We ran HISS on V_O near the GeO₂/Ge(110) interface (0.3 Å into the amorphous GeO2 from interface 1, at a site bonded to 2 Ge) (remark: one site in one model; one charge is only metastable; the carrier is trapped on other atoms nearby; a charge may be bound only by the small cell; the same calculation in HSE06 missed its lab check) and found that its (-1/-2) charge transition level above the Ge VBM is -0.24 eV. We ran HISS on an O vacancy near the HfO₂-on-Ge(001) interface after H addition to the defect (0.4 Å into the amorphous HfO2 from interface 1, the upper (001) face of Ge against HfO2) (remark: one site in one model; a metastable level in HSE06; includes a wider rearrangement of the stack; the same calculation in HSE06 missed its lab check) and found that its (+3/+2) charge transition level above the Ge VBM is 0.55 eV. We ran HSE06 on interstitial H in the Al₂O₃/Ge(001) interface region (0.0 Å into the amorphous Al2O3 from interface 2, the lower (001) face of Ge against Al2O3, bonded to 1 O at charge +1, bonded to 1 Ge at charge -1) (remark: one site in one model; one charge is only metastable; its depth differs with its charge; this method missed its lab check) and found that its (+1/-1) charge transition level above the Ge VBM is 0.82 eV, its E_C − E_t (+1/-1, Ge) is -0.15 eV, its E(+1/-1) − E_V, with E_V of amorphous Al₂O₃ is 3.07 eV and its energy from the +1/-1 transition level up to the amorphous Al₂O₃ CBM is 2.37 eV. We ran HISS on interstitial H near the interface of pseudomorphic Ge on Si(001) (4.1 Å into the Si from interface 1, bonded to 2 Si at charge +1, bonded to 1 Si at charge -1) (remark: one site in one model; its depth differs with its charge; the same calculation in HSE06 missed its lab check) and found that its (+1/-1) charge transition level above the Ge VBM is 0.04 eV.